Simulation summary

Compound; Symmetry; Method; Remark; Result
Ba₃MoN₃; P6₃/m, no. 176; r²SCAN+rVV10; -; "elastic constant C11 69.2 GPa; elastic constant C12 19.7 GPa; elastic constant C13 38.0 GPa; elastic constant C33 100 GPa; elastic constant C44 25.4 GPa"
Pu2Zn17; R-3m; DFT-r2SCAN; -; "elastic constant C11 171 GPa; elastic constant C12 56.1 GPa; elastic constant C13 46.3 GPa; elastic constant C33 178 GPa; elastic constant C44 58.4 GPa; elastic constant C14 -2.3 GPa"
Sc₃PdSi₃; C2/m, no. 12; DFT-r2SCAN; -; elastic constant C46 5.6 GPa
C₁₂H₁₀N₂O₇S₂Zn₂; P1̄, no. 2; r²SCAN+rVV10; -; "elastic constant C45 -4.7 GPa; elastic constant C46 -4.0 GPa; elastic constant C56 2.2 GPa"
TiNi₂; I4/mmm, no. 139; DFT-r2SCAN; elastically unstable; "elastic constant C11 195 GPa; elastic constant C12 231 GPa; elastic constant C13 141 GPa; elastic constant C33 295 GPa; elastic constant C44 76.1 GPa; elastic constant C66 121 GPa"
PtAgBi₂; P3̄m1, no. 164; r²SCAN+rVV10; -; "elastic constant C11 118 GPa; elastic constant C12 81.5 GPa; elastic constant C13 61.1 GPa; elastic constant C33 129 GPa; elastic constant C44 28.3 GPa; elastic constant C14 6.7 GPa"
Ba2Se3S; P1; r²SCAN+rVV10; -; "elastic constant C45 -1.5 GPa; elastic constant C46 0.4 GPa; elastic constant C56 -3.8 GPa"
HoPS; Pnma, no. 62; DFT-r2SCAN; -; "elastic constant C44 47.3 GPa; elastic constant C55 48.0 GPa; elastic constant C66 51.2 GPa"
CuAgAl₂; P4/mmm, no. 123; DFT-r2SCAN; -; "elastic constant C11 155 GPa; elastic constant C12 101 GPa; elastic constant C13 89.3 GPa; elastic constant C33 126 GPa; elastic constant C44 3.3 GPa; elastic constant C66 53.4 GPa"
K₈Na₃Tl₁₃; R3̄m, no. 166; DFT-r2SCAN; -; "elastic constant C11 28.2 GPa; elastic constant C12 9.9 GPa; elastic constant C13 9.9 GPa; elastic constant C33 33.0 GPa; elastic constant C44 11.0 GPa; elastic constant C14 1.8 GPa"
Nb₄C₂PS; P6̄m2, no. 187; DFT-r2SCAN; -; "elastic constant C11 351 GPa; elastic constant C12 110 GPa; elastic constant C13 163 GPa; elastic constant C33 367 GPa; elastic constant C44 145 GPa"
TiV₃Mn₄; Pmmm, no. 47; DFT-r2SCAN; -; "elastic constant C44 88.5 GPa; elastic constant C55 71.8 GPa; elastic constant C66 64.1 GPa"